With hybrid DFT (HSE06), we obtain for Si on Ge's site next to a vacancy of Ge in α-quartz GeO2 (space group P3121) (remark: the host may rearrange around Si_Ge–v_Ge(-2); Si_Ge–v_Ge can rearrange into a lower defect) a spin magnetic moment in the -2 charge state of 0 μ_B.

With r2SCAN with HSE06 band edges, we obtain for interstitial H in zinc beryllium sulfide (Zn3BeS4) (space group I-42m) a (1-/1+) CTL above the VBM of 2.14 eV and a (1-/1+) CTL below the CBM of 1.86 eV.